Calculated properties

Ca$_{3}$Ag$_{7}$Ge$_{4}$ (Imm2) was studied in r2SCAN, where its avg. Bader vol. (Ca) equals 14.2 Å^3, its avg. Bader vol. (Ag) equals 21.4 Å^3 and its avg. Bader vol. (Ge) equals 22.7 Å^3. Within r2SCAN+rVV10, C$_{28}$H$_{24}$N$_{8}$O$_{10}$Zn (P-1) is found to have an avg. Bader vol. (Zn) of 9.3 Å^3, an avg. Bader vol. (C) of 9.0 Å^3, an avg. Bader vol. (O) of 16.7 Å^3, an avg. Bader vol. (N) of 13.6 Å^3 and an avg. Bader vol. (H) of 4.2 Å^3. Within r2SCAN, MgCdS$_{2}$ (C2/m) is found to have an avg. Bader vol. (Mg) of 5.9 Å^3, an avg. Bader vol. (Cd) of 15.9 Å^3 and an avg. Bader vol. (S) of 27.2 Å^3. monoclinic TlSO2Cl (P21) was studied in r2SCAN+rVV10, where its avg. Bader vol. (Tl) equals 31.0 Å^3, its avg. Bader vol. (S) equals 13.6 Å^3, its avg. Bader vol. (Cl) equals 31.4 Å^3 and its avg. Bader vol. (O) equals 18.6 Å^3.